Computed values

Si(100)-(2×1) slab fully Cl-capped at the dimers, one Cl per dimer atom, etch step (*Ge)2SiCl2 + Cl(g) → (*Ge)SiCl3 + *Ge• (Cl• breaking the Si-Ge back bond, from the Si side; once the site has reacted with 1 Cl2; Ge in place of two of the site's Si neighbours), periodic surface cell, 1.18 nm² in area | HSE06-D3(BJ)//r²SCAN+rVV10 with a CCSD(T) cluster correction (remark: not checked against measurements; includes the strain of a crowded layer; without the halogen atom's spin-orbit coupling) | adsorption energy before reaction (negative if bound): -0.22 eV